Task: estimate the transition-state theory on rev-vdW-DF2//r²SCAN+rVV10 result for Mo(CO)6 adsorbed on a full inhibitor layer of pivalic acid (bound by tBuCOOH + OH* → C5H9O2* + H2O; 2.8 per nm²) on amorphous SiO2 with 4.1 OH per nm² (1.45 nm² cell) (remark: not checked against measurements; one patch of a glass that a learned potential made; the slab has a lower form; with estimated vibrations).
Answer: Arrhenius activation energy of molecular desorption at 250 °C 0.36 eV, log10 of the first-order rate constant for molecular desorption in s⁻¹ at 150 °C 12.1 and log10 of the first-order rate constant for molecular desorption in s⁻¹ at 250 °C 12.9

Q: What does ωB97M-V//ωB97X-D3(BJ) give for gaseous CF3CHFCF3 (name: 1,1,1,2,3,3,3-heptafluoropropane) (remark: not checked against measurements)?
A: The EA (adiabatic, highly elongated anion geometry) is 0.15 eV and the vertical electron detachment energy of the strongly stretched anion is 3.29 eV.

Task: estimate the LDA result for Mg-Nb co-doped wurtzite GaN with 33.3% Mg and 16.7% Nb on the cation sites (stress-free, Ga$_{24}$Mg$_{16}$Nb$_8$N$_{48}$ SQS supercell, one configuration, monodomain) (remark: not checked against measurements).
Answer: C$_{11}$ 259 GPa, C$_{12}$ 125 GPa, C$_{13}$ 104 GPa, C$_{33}$ 191 GPa and C$_{44}$ 70 GPa

Q: What does r²SCAN+rVV10 give for Se vacancy (V_Se) in an unsupported 1T-PtSe$_2$ monolayer (remark: depends on the cell's size; not checked against measurements)?
A: The neutral defect formation energy relative to bulk Se is 2.07 eV, the defect formation energy in the neutral charge state, Pt-rich limit is 1.53 eV and the defect formation energy in the neutral charge state, Se-rich limit is 2.07 eV.